Q: What does DD-PBE0 on r2SCAN+rVV10 geometries give for TiO<sub>2</sub> in the anatase structure ((101) epitaxial film at a biaxial misfit strain of -1%, C2/m phase) (remark: not checked against measurements)?
A: The calculated electronic band gap is 3.50 eV.

Task: estimate the HISS result for a substitutional Rh impurity at the Al site in alpha-Al<sub>2</sub>O<sub>3</sub> (R-3c) (total magnetic moment 1 μB for q = +1 and 0 μB for q = 0) (remark: such values missed their lab check).
Answer: E<sub>rel</sub> (q = +1, from the q = 0 geometry) 1.00 eV, S (q = +1, from the q = 0 geometry) 11, ħω_eff, charge state q = +1, along the +1/0 configuration coordinate 85 meV, E<sub>rel</sub> (q = 0, from the q = +1 geometry) 1.02 eV, S (q = 0, from the q = +1 geometry) 11 and ħω_eff, charge state q = 0, along the +1/0 configuration coordinate 86 meV

Task: estimate the ωB97M-V//ωB97X-D3(BJ) result for gaseous BCl2(OH2) (name: aquadichloroboron).
Answer: ΔE<sub>relax</sub> (cation, neutral geometry → cation geometry) -1.70 eV

Task: estimate the r²SCAN result for an O atom (bonded to 1 In, 1 Ga and 1 Zn; 3.74 Å from the defect) at interstitial H (charge +1; as a hydroxyl; nearest metals In at 2.6 Å, In at 2.7 Å, In at 2.7 Å, Zn at 2.8 Å and Ga at 3.2 Å) in amorphous InGaZnO_x (In/Ga/Zn molar ratio 2/1/1) (remark: not checked against measurements; a learned potential made the glass; without the cell's charged background, about 0.2 eV higher per unit of positive charge; with the core hole its sign may differ).
Answer: initial-state O 1s binding energy relative to the average for oxygen in the defect-free film -0.33 eV and ΔE<sub>B</sub>(O 1s, initial state) with respect to the same site in the defect-free cell 0.12 eV

Q: What does HSE06 on r2SCAN geometries (VASP) give for In on Si's site at the extrinsic stacking fault on (111) in Si (Fd-3m) (q = 0, impurity together with the carrier it contributes, as at high dopant concentration) (remark: not checked against measurements; the cell has little or no gap)?
A: The E<sub>seg</sub> at the site nearest the fault plane, negative for binding is -0.094 eV and the E<sub>seg</sub> at the most stable site near the fault, negative for binding is -0.125 eV.

Q: What does r²SCAN give for a Zn atom (bonded to 5 O; 2.47 Å from the defect) at an O vacancy holding two H (charge +2; as one H on metal and a hydroxyl; the missing O was bonded to 2 In and 1 Ga; nearest metals Ga at 1.7 Å, In at 2.1 Å, Zn at 3.2 Å, In at 3.3 Å and Zn at 3.4 Å) in amorphous InGaZnO_x (In/Ga/Zn molar ratio 5/1/6) (remark: such values missed their lab check; a learned potential made the glass)?
A: The zinc-67 quadrupolar coupling C_Q is -21.9 MHz and the electric field gradient asymmetry parameter is 0.43.

Q: What does HSE06 ΔSCF on r2SCAN+rVV10 geometries give for a C atom (bonded to 3 H and C) of intact adsorbed EtOH on bare AlN(10-10) surface (adsorption density 1.08 nm⁻²) (remark: its lab check passed, but had no case like this; at best metastable, as a reacted form is lower)?
A: The C 1s XPS binding energy referred to the vacuum level of the surface before adsorption and calibrated to a single measured peak is 290.69 eV.

Q: What does CCSD(T)//ωB97X-D3(BJ) give for the gas-phase dissociative electron attachment e⁻ + CH2=CMeCOOMe → CH3OCO⁻ + CH3CCH2 (parent molecule: methyl methacrylate) (remark: not checked against measurements)?
A: The 0 K thermochemical threshold energy is 3.03 eV.

Task: estimate the HSE06 on r2SCAN geometries result for an In atom (bonded to 6 O; 3.42 Å from the defect) at an O vacancy holding two H (charge 0; as two H on metals; the missing O was bonded to 2 In and 1 Zn; nearest metals In at 2.0 Å, In at 2.4 Å, Zn at 3.2 Å, Ga at 3.3 Å and Ga at 3.6 Å) in amorphous InGaZnO4 (remark: such values missed their lab check, which had only other elements; a learned potential made the glass; the sign means little, as η is near 1).
Answer: QCC C_Q for In-115 -263 MHz

Q: What does r2SCAN+rVV10 give for a gain peak (mostly the symmetric C-H stretch of CH3 bonded to Si) in the infrared difference spectrum (after less before, reacting groups only, field normal to the surface, 20 cm-1 line width) of the step N-H* + SiMe3(NMe2) → N-SiMe3* + HNMe2 on NH<sub>2</sub>-terminated α-cristobalite SiO<sub>2</sub>(101) (4.9 NH<sub>2</sub>/nm²) (simulation cell of 1.6 nm²) (remark: such values missed their lab check in r2SCAN+rVV10; one of several forms of this termination; the product may have lower forms)?
A: The harmonic wavenumber is 3011 cm⁻¹.

Task: estimate the HSE06 (partly with r2SCAN force constants) + T-matrix and Boltzmann transport result for interstitial Cu in zinc-blende AlP (net charge +1 per defect, number density 1 x 10^20/cm^3, scattering by free charge carriers excluded) (remark: the same calculation in r2SCAN missed its lab check on dopants that give free carriers; the defect's scattering is probably a little low).
Answer: κ<sub>L</sub> at 200 K 65.4 W/m·K, κ<sub>L</sub> at 400 K 37.0 W/m·K and κ<sub>L</sub> at 600 K 26.4 W/m·K

Q: What does RPBE//r2SCAN+rVV10 give for the removal of one surface atom as GaF3(g) on HF-adsorbed β-Ga<sub>2</sub>O<sub>3</sub>(010) (rearranged, initially clean, 7.3 molecules/nm²) (cell area 1.37 nm²) (remark: not checked against measurements; a rebuilt layer, which a real surface needn't reach; an upper bound)?
A: The energy cost of removal at the easiest site found, with any ligands abstracted from the surface is 2.13 eV.

Task: estimate the r2SCAN+rVV10 result for benzaldehyde adsorbed on diamond(100)-(2×1), with one H on each dimer atom (molecular adsorption, coverage 0.99 nm⁻²) (remark: not checked against measurements).
Answer: adsorbate binding energy E<sub>b</sub> (more negative = stronger binding) -0.55 eV

Q: What does r²SCAN give for a free-standing 1.24 nm diameter [110] nanowire of Ir (Fm-3m) (23 atoms per unit cell) (remark: magnetic here, unlike the bulk, perhaps spuriously; functionals differ widely on its moments; its moments gain little, and may vanish with more k-points; a lower magnetic state may have been missed)?
A: The maximum magnetic moment per atomic site is 0.36 μB, the minimum local magnetic moment (negative if antiparallel to the largest) is -0.28 μB and the Σμ_i over all atoms in the 23-atom cell is 0.34 μB.

Q: What does HSE give for Re on Hf's site in HfO2 (Pca21)?
A: The nearest-neighbour Re–O distance, charge state 0 is 1.99 Å, the Δr(Re) from the lattice site, q = 0 is 0.27 Å, the nearest-neighbour Re–O distance, charge state -1 is 2.01 Å, the Δr(Re) from the lattice site, q = -1 is 0.42 Å, the nearest-neighbour Re–O distance, charge state -2 is 2.07 Å and the Δr(Re) from the lattice site, q = -2 is 0.55 Å.

Q: What does HSE06+rVV10 on r2SCAN+rVV10 geometries give for single Sr adatom on a free-standing pristine 1T-ZrS<sub>2</sub> monolayer (remark: not checked against measurements; may not be converged; assumes that the spin changes freely)?
A: The activation energy for penetration of the sheet from the site where it lands is 5.53 eV.

Q: What does PBE0-D3(BJ) give for gaseous InH2(NiPr2)?
A: The electric dipole moment is 0.56 D, the E(HOMO) is -5.90 eV, the calculated ΔE<sub>HOMO</sub>-LUMO is 4.72 eV, the ZPE correction to the electronic energy is 541.6 kJ/mol, the standard absolute molar entropy, 298 K is 446 J/(mol K) and the harmonic wavenumber of the strongest infrared band is 1839 cm⁻¹.

Q: What does r2SCAN ΔSCF on r2SCAN+rVV10 geometries give for an O atom (bonded to H and C, and to Ti of the surface; donating an H bond to N) of intact adsorbed EtOH on bare TiN(100) (coverage 0.86 per nm²) (remark: not checked against measurements)?
A: The initial-state part of the O 1s shift (relative to O bonded to H and C in gaseous EtOH, after adding the adsorbate-free surface's work function) is 1.11 eV.

Q: What does harmonic transition-state theory on RPBE//rev-vdW-DF2 give for the surface reaction MoCl<sub>2</sub>* + H* → MoCl* + HCl* on the Si-terminated Mo<sub>5</sub>Si<sub>3</sub>(110) surface (remark: only an estimate, as no saddle converged)?
A: The log10 of the forward rate constant in s⁻¹ at 200 °C, per site at unit coverages is -1.0, the log10 of the forward rate constant in s⁻¹ at 300 °C, per site at unit coverages is 2.0, the log10 of the forward rate constant in s⁻¹ at 400 °C, per site at unit coverages is 4.1 and the log10 of the backward rate constant in site⁻¹ s⁻¹ at 300 °C and unit coverages is 12.1.

Q: What does RPBE + a Boltzmann size-effect model give for LuNi4B (P6/mmm) (averaged over orientations, single crystal with fully diffuse surfaces) (remark: not checked against measurements; its bulk resistivity comes from a calculation that missed its lab check)?
A: The 295 K resistivity of a 5 nm-thick film is 41.5 μΩ cm, the 295 K resistivity of a 10 nm-thick film is 31.7 μΩ cm, the 295 K resistivity of a 20 nm-thick film is 26.4 μΩ cm and the 295 K resistivity of a 50 nm-thick film is 23.3 μΩ cm.

Task: estimate the ωB97M-V//ωB97X-D3(BJ) result for gaseous PCl2(NHMe) (name: dichloro(methylamino)phosphine).
Answer: ΔE<sub>relax</sub> (cation, neutral geometry → cation geometry) -1.03 eV

Task: estimate the ωB97X-D3(BJ) result for the transition state for the abstraction channel leading to SnCl<sub>3</sub> + SiH<sub>3</sub>Cl in the gas-phase reaction of SnCl<sub>4</sub> with SiH<sub>3</sub> (reaction path with 2S+1 = 2).
Answer: imaginary frequency ν‡ (absolute value) 132 cm⁻¹, length of the additional Sn-Si bond between the two reactants 2.74 Å, Sn–Si Mayer BO (additional inter-reactant bond) 0.52, sum of Hirshfeld charges on the atoms of the first reactant -0.13 e and sum of atomic spin populations over the first reactant 0.68

Task: estimate the rev-vdW-DF2//r2SCAN+rVV10 result for the reaction AsH2C(CH3)3(g) → AsHC(CH3)3* + H* (dissociative adsorption) at two bonded surface atoms (bare Ge and bare Ge) on Ge(110) with H termination away from the reaction site (surface supercell of 1.36 nm²) (remark: not checked against measurements).
Answer: pre-reaction adsorption energy, negative when bound -0.85 eV and energy of reaction, from isolated reactants to product -1.24 eV

Q: What does r2SCAN+rVV10 give for wurtzite Al0.67Sc0.33N with La on 12.5% of the cation sites (stress-free, one quasi-random Al26Sc16La6N48 cell, uniform polarization reversal through the layered hexagonal structure) (remark: this method missed its lab check; real films switch at far lower fields)?
A: The E<sub>c</sub>,int from the path's maximum slope, forward direction is 20.9 MV/cm and the backward-switching intrinsic E<sub>c</sub>, from the steepest gradient of the energy–polarization path is 23.6 MV/cm.

Task: estimate the RPBE result for the Ti vacancy on Al/Ti-terminated L10 TiAl(110) (ideal cut) (remark: the same calculation in r2SCAN missed its lab check on pure metals' adatoms; uses lower magnetic states in which it wasn't relaxed).
Answer: migration energy E<sub>m</sub> for motion along [1-10] 1.81 eV, E<sub>f</sub> + E<sub>m</sub>, diffusion ∥ [1-10], stoichiometric, 300 °C 2.84 eV, E<sub>m</sub> (⊥ [1-10]) 1.77 eV and activation energy for diffusion perpendicular to [1-10] (formation + migration), stoichiometric crystal at 300 °C 2.80 eV

Q: What does r²SCAN give for an O atom (bonded to 1 Ga and 2 Zn; 3.85 Å from the defect) at an O vacancy holding one H (charge -1; as H on metal; the missing O was bonded to 1 Ga and 3 Zn; nearest metals Zn at 1.4 Å, Zn at 1.4 Å, Zn at 1.6 Å, Zn at 3.4 Å and Zn at 3.4 Å) in amorphous InGaZnO_x (In/Ga/Zn molar ratio 1/3/6) (remark: not checked against measurements; a learned potential made the glass; metals trap two of the electrons, and in HSE06 such forms are almost never as stable as charge +1; without the cell's charged background, about 0.2 eV higher per unit of positive charge; with the core hole its sign may differ)?
A: The initial-state O 1s binding energy relative to the average for oxygen in the defect-free film is 0.10 eV and the ΔE<sub>B</sub>(O 1s, initial state) with respect to the same site in the defect-free cell is -0.10 eV.

Task: estimate the PBEsol + Boltzmann transport with electron-phonon scattering result for HgIn (R-3m) (remark: the same calculation in r2SCAN missed its lab check on Hall coefficients for a constant mean free path).
Answer: ordinary Hall effect (OHE) coefficient in a weak a-axis magnetic field at 295 K (negative for electrons) -0.786 ×10⁻¹⁰ m³/C, 295 K low-field ordinary Hall coefficient (B along c, electrons negative, holes positive) -0.380 ×10⁻¹⁰ m³/C, orientationally averaged weak-field ordinary Hall coefficient at 295 K -0.651 ×10⁻¹⁰ m³/C and phonon-limited μ<sub>H</sub> at 295 K (from directional averages) 4.4 cm2/V·s

Q: What does DD-PBE0 give for hydrogen interstitial (H_i) in amorphous Ga-Zn oxide with Ga:Zn = 5:1 (sample #7, 174 atoms) (remark: a learned potential made the glass; not checked against measurements)?
A: The (+1/-1) transition level below the conduction band minimum (most stable site for each charge state, hydride only for charge -1) is 0.19 eV and the energy separation E<sub>C</sub> − E<sub>T</sub> for the +1/-1 transition between the lowest-energy sites of the two charge states is 0.39 eV.

Task: estimate the PBE0-D3(BJ)//ωB97X-D3(BJ) result for the gas-phase dissociative ionization e⁻ + MoF5(SH) → MoF4(SH)⁺ + F + 2 e⁻ (remark: not checked against measurements).
Answer: 0 K thermochemical threshold energy 12.59 eV

Q: What does r2SCAN+rVV10//rev-vdW-DF2 give for *AlH(CH<sub>3</sub>)<sub>2</sub>I → *AlH(CH<sub>3</sub>)I + *CH<sub>3</sub> on the Al-terminated (110) facet of Al<sub>3</sub>Ta (remark: the same calculation in rev-vdW-DF2 missed its lab check)?
A: The E<sub>a</sub> from the adsorbed reactant is 0.61 eV.

Q: What does r²SCAN give for amorphous Sn-Zn oxide (Sn:Zn = 1:1) (remark: a learned potential made the glass; not checked against measurements; sensitive to soft modes)?
A: The ionic part of the static dielectric constant is 9.7.

Task: estimate the r²SCAN result for LaRuSi2 (P21/m) (r2SCAN structure, axes b < a < c).
Answer: Fermi velocity averaged over the Fermi surface 5.00 ×10⁵ m/s